Computed values

When a two-dimensional crystal of ScTeI in P3m1, #156 (number of layers: 2) is calculated with HSE06+D3(BJ) (remark: doubtful), the ionisation energy is 4.64 eV.
When the LiRhS₂(10-10) surface in P-3m1, #164 (9.3-Å-thick slab) is calculated with hybrid DFT (HSE06), the ionisation energy is 5.87 eV.
We ran r2SCAN+rVV10 on the Mg₂Cr₂O₇(1 1 0) surface in C2/m, #12 (9.9-Å-thick slab) and found that its ionisation energy is 5.18 eV.
When the (1 0 1) surface plane of Ag₂HgBr₄ (silver tetrabromomercurate) in I-42m, #121 (10.7-Å-thick slab) is calculated with DFT-PBEsol, the ionisation energy is 6.45 eV.
When the MgHN(1 1 0) surface in Ama2, #40 (8.8-Å-thick slab) is calculated with HISS, the ionisation energy is 5.71 eV.
When a neutral Se vacancy (next to 2 Pt and 1 Te) in a sheet of PtTeSe4 (36-atom cell) is calculated with DFT-PBEsol, the ionisation energy is 5.05 eV.
When the NaLiBe₂P₂(11-20) surface in P-3m1, #164 (7.3-Å-thick slab) is calculated with hybrid DFT (HSE06), the ionisation energy is 5.05 eV.
We ran DFT-PBEsol on a two-dimensional crystal of Pt₂S₃Se and found that its ionisation energy is 6.08 eV.